Calculated properties

| crystal | space group | system | functional | remark | result | experiment |
|---|---|---|---|---|---|---|
| PtPdIn | C2/m | neutral Pt vacancy (next to 6 In, 4 Pd and 2 Pt), 36-atom cell, from the pure elements | vdW-DF | doubtful: it includes the strain energy of another functional's geometry | E$_{form}$ 0.73 eV | - |
| scandium iodide | #148 | - | WC | doubtful: it includes the strain energy of another functional's geometry | heat of formation -1.48 eV atom⁻¹ | formation enthalpy = -531.7 kJ/mol, or -1.378 eV/atom (298 K) |
| Pt$_{2}$Ni intermetallic | #139 | (001) facet, d$_{slab}$ = 22.0 Å | HSEsol | - | E$_{vac}$ − E$_{F}$ 5.77 eV | - |
| SrVCoP$_{2}$ (strontium vanadium cobalt phosphide) | #119 | $\mathrm{Mn_{Co}}$, on 1 of 5 sublattice sites | r2SCAN+rVV10 | doubtful: it includes the strain energy of another functional's geometry | substitution energy E$_{sub}$ -0.07 eV | - |
| GaTaO4 | I41md | (110) surface, 11.6 Å film | PBEsol | - | ionization energy 8.06 eV | - |
| AgBiOSe | P4/nmm | - | MACE-MPA-0 (machine-learned potential) | - | incompressibility 71 GPa | - |
| Cd$_{4}$Mg$_{2}$Se$_{3}$Te$_{3}$ | #8 | $\mathrm{Zn_{Mg}}$ (next to 3 Se and 1 Te), on 1 of 6 sublattice sites | CAM-B3LYP | - | theoretical largest energy gap near the Fermi level 3.772 eV; theoretical energy gap between occupied and unoccupied states 3.772 eV | - |
| Mo$_{2}$Zn intermetallic | #164 | - | MS1 | doubtful: it includes the strain energy of another functional's geometry | heat of formation 0.09 eV atom⁻¹ | - |
| TiPdNiSn intermetallic | #216 | (110) facet, d$_{slab}$ = 4.4 Å | r2SCAN | - | surface energy per unit area 1.33 J/m^2 | - |
| Au$_{4}$Si (gold silicide) | #20 | (110) facet, d$_{slab}$ = 14.0 Å | r2SCAN | - | average nearest-neighbor distance 2.470 Å; slab thickness d between the centres of the outermost atoms 12.85 Å; separation of the closest pair of atoms 2.380 Å | - |
| Al5P2As3 | C2 | (100) surface, 8.8 Å film | r2SCAN+D4 | - | electron affinity χ 4.62 eV | - |
| Ti$_{2}$NbRuAl$_{4}$ intermetallic | #47 | $\mathrm{Ta_{Nb}}$, on 1 of 4 sublattice sites | HSE06 | - | density of states within about 0.4 eV of the Fermi energy 0.489 states/eV per atom | - |
| Ca$_{5}$Mg intermetallic | #187 | (11$\bar{2}$0) facet, d$_{slab}$ = 7.6 Å | AM05 | doubtful | density of states within about 0.2 eV of the Fermi energy 0.741 states/eV per atom | - |
| Y$_{5}$Pd$_{4}$In intermetallic | #123 | - | PBEsol | - | density of states within about 0.2 eV of the Fermi energy 0.623 states/eV per atom; G$_{VRH}$ 34.29 GPa; E$_{VRH}$ 91.31 GPa; C$_{11}$ 142.3 GPa; C$_{12}$ 62.34 GPa; C$_{13}$ 72.18 GPa | - |
| Mg$_{3}$Y$_{3}$Ag$_{2}$Zn intermetallic | #157 | $\mathrm{Zn_{Ag}}$[0], periodic cell with 27 atoms | optPBE-vdW | - | density of states within about 0.4 eV of the Fermi energy 0.796 states/eV per atom | - |
| Pb$_{6}$S$_{5}$ (lead sulfide) | #12 | - | r2SCAN | - | a-axis lattice constant 7.186 Å; unit-cell parameter b 12.46 Å; lattice parameter c 7.238 Å | - |
| pentavanadium octasulfide | #12 | $\mathrm{Te_{S}}$ (site 2 of 3), on 1 of 16 sublattice sites | PBEsol | doubtful: the moment doesn't fit the electron count, so bands are partly filled on this k-mesh | density of states within about 0.4 eV of the Fermi energy 0.617 states/eV per atom; spin polarisation near the Fermi level 13.83 %; net magnetic moment of the simulation cell (spin only) 2.764 μ_B; largest local spin magnetic moment μ$_{spin}$ 1.284 μ_B | - |
| ZnHfO$_{3}$ (zinc hafnium oxide) | #161 | - | MACE-MPA-0 (machine-learned potential) | doubtful | heat of formation -2.80 eV atom⁻¹ | - |
| Zr$_{2}$AuB$_{2}$ (zirconium gold boride) | #65 | (110) facet, d$_{slab}$ = 9.1 Å | optB88-vdW | - | theoretical band gap 0.00 eV | - |
| Zr2PtSi2 | P4/mbm | Cu substituting for Pt, 1 in 6 | BEEF-vdW | - | density of states within about 0.4 eV of the Fermi energy 0.443 states/eV per atom | - |
| MnGaGe | P4/nmm | - | WC | - | density of states within about 0.4 eV of the Fermi energy 0.610 states/eV per atom; spin polarisation near the Fermi level -33.15 %; largest local spin magnetic moment μ$_{spin}$ 1.900 μ_B | ordered moment = 1.66 μB (Cu2Sb type, for Mn, M(I) site) |
| FrRbMnF$_{6}$ (francium rubidium manganese fluoride) | #216 | (110) facet, d$_{slab}$ = 9.4 Å | r2SCAN+rVV10 | doubtful: it includes the strain energy of another functional's geometry | surface energy per unit area 0.21 J/m^2 | - |
| Ba$_{2}$MgBi$_{2}$ intermetallic | #72 | - | PBEsol | - | minimum optical phonon frequency ω$_{min}$ at the Γ point (imaginary modes negative) 39.95 cm-1 | - |
| NbCu$_{2}$ intermetallic | #191 | (10$\bar{1}$1) facet, d$_{slab}$ = 10.5 Å | WC | - | density of states within about 0.2 eV of the Fermi energy 0.470 states/eV per atom | - |
| β-copper(I) iodide | #164 | - | r2SCAN+D3(BJ) | - | direction-averaged hole mass m$_{h}$ (harmonic mean) 0.729 m_e | CuI (γ, F-43m): hole mass = 1.4 m_e |
| Mg$_{3}$VO$_{4}$ (magnesium vanadium oxide) | #13 | - | HSE06 | - | theoretical largest energy gap near the Fermi level 3.337 eV; theoretical energy gap between occupied and unoccupied states 3.337 eV; largest local spin magnetic moment μ$_{spin}$ 2.579 μ_B | - |
| ordered AlP$_{0.375}$As$_{0.5}$Sb$_{0.125}$ | #6 | $\mathrm{V_{P}}$[0] (site 2 of 3), periodic cell with 64 atoms | HSE06 | - | theoretical largest energy gap near the Fermi level 0.470 eV; theoretical energy gap between occupied and unoccupied states 0.000 eV | - |
| Al$_{2}$In$_{5}$N$_{2}$P$_{5}$ | #44 | $\mathrm{P_{N}}$[0] (next to 2 Al and 2 In), 28-atom host supercell, chemical potentials taken from the elemental phases | PBEsol | - | E$_{form}$ -0.50 eV | - |
| RhCo$_{2}$Al$_{4}$ intermetallic | #166 | - | PBEsol | - | density of states within about 0.2 eV of the Fermi energy 0.610 states/eV per atom; G$_{VRH}$ 89.96 GPa; E$_{VRH}$ 227.4 GPa; C$_{11}$ 299.1 GPa; C$_{12}$ 104.8 GPa; C$_{13}$ 89.76 GPa | - |
| AgTeCl$_{5}$F | #107 | - | HSE06 | - | density of states within about 0.4 eV of the Fermi energy 0.142 states/eV per atom | - |
| Cr3Si-type NiV$_{3}$ | - | $\mathrm{Mn_{Ni}}$, on 1 of 8 sublattice sites | r2SCAN+rVV10 | - | density of states within about 0.4 eV of the Fermi energy 1.142 states/eV per atom | - |
| alpha-zinc orthovanadate | - | $\mathrm{Sn_{V}}$, on 1 of 4 sublattice sites | PBEsol | doubtful: the moment doesn't fit the electron count, so bands are partly filled on this k-mesh | net magnetic moment of the simulation cell (spin only) 0.610 μ_B; largest local spin magnetic moment μ$_{spin}$ 0.116 μ_B | - |